First-principles data

- S diffusion along the Σ5 (310)[001] symmetric tilt grain boundary in fcc Ag: r2SCAN (remark: this method missed its lab check) S–V pair migration energy along [001] (Ag sites) 0.39 eV, S–V pair migration energy along [1-30] (Ag sites) 0.50 eV, Em of the S interstitial/interstitialcy along [001] 0.26 eV